{"formula": "Sn7C", "sg": "P-43m", "xc": "LDA", "electronic density of states near the Fermi level (within about 0.4 eV) [states/eV per atom]": 0.342}
{"formula": "Li2PdO2 (lithium palladium oxide)", "sg": "Immm", "case": "(010) facet, thickness t = 7.6 Å", "xc": "GGA-PBEsol", "ionization energy [eV]": 4.2}
{"formula": "Ti2HfCN2", "sg": "P3m1", "case": "vanadium substituting for titanium (next to 3 C and 3 N), dopant: V, 25%", "xc": "r²SCAN", "electronic density of states near the Fermi level (within about 0.4 eV) [states/eV per atom]": 0.382}
{"formula": "intermetallic PtCuAl2", "sg": "P2_1", "case": "(100) facet, thickness t = 14.2 Å", "xc": "GGA-PBEsol", "WF [eV]": 4.8}
{"formula": "SiC", "sg": "I-4m2", "case": "nitrogen substituting for carbon (NC), doped at 1 in 16, biaxially strained by +1% in the (001) plane", "xc": "SevenNet-0 (machine-learned potential)", "substitution energy E_sub [eV]": -1.5}
{"formula": "PbCd2Zn3Se6 (lead cadmium zinc selenide)", "sg": "Cm", "xc": "GGA-PBE", "enthalpy of formation [eV/atom]": -0.6}
{"formula": "InGa3Al2N6 (indium gallium aluminum nitride)", "sg": "P3m1", "xc": "LDA", "K0 [GPa]": 187}
{"formula": "SiO2", "sg": "I-4", "case": "(110) facet, thickness t = 12.5 Å", "xc": "GGA-PBE", "ionization energy [eV]": 8.1, "expt.": "SiO2 (amorphous): ionisation energy = 9.4 eV"}
{"formula": "MoB", "sg": "I41/amd", "case": "(110) surface, 4.4 Å film", "xc": "r²SCAN", "remark": "doubtful: it includes the strain energy of another functional's geometry", "E_surf [J/m2]": 2.8}
{"formula": "Ta2NbN3 (tantalum niobium nitride)", "case": "(10-10) surface slab, thickness ≈ 14 Å, indices referred to the ordered cell, C substituted for the outermost N", "xc": "RPBE", "electronic density of states near the Fermi level (within about 0.2 eV) [states/eV per atom]": 0.310}
{"formula": "Ge3Si3N8", "sg": "R-3m", "xc": "r²SCAN", "enthalpy of formation [eV/atom]": -0.5}
{"formula": "LaNdO3 (lanthanum neodymium oxide)", "sg": "P3m1", "xc": "LDA", "largest local spin magnetic moment μ_spin [Bohr magnetons]": 2.803}
{"formula": "Al2TaNbN4O2", "sg": "P1", "case": "carbon substituting for nitrogen (CN) (site 2 of 4), dopant: C, 12.5%", "xc": "GGA-PBEsol", "total spin magnetic moment of the cell [Bohr magnetons]": 1, "largest local spin magnetic moment μ_spin [Bohr magnetons]": 0.730}
{"formula": "In2Ga3PAs4", "sg": "Cm", "xc": "HSE", "calculated maximum bandgap in the neighbourhood of the Fermi energy [eV]": 0.808, "calculated gap between the highest occupied and lowest unoccupied levels [eV]": 0.808}
{"formula": "Sc3In2N5 (scandium indium nitride)", "sg": "C2/m", "xc": "LDA", "remark": "doubtful: it includes the strain energy of another functional's geometry", "enthalpy of formation [eV/atom]": -1.4}
{"formula": "In2SeS", "sg": "Cm", "xc": "PET-OMat-S+D3(BJ) (machine-learned potential)", "enthalpy of formation [eV/atom]": -0.5}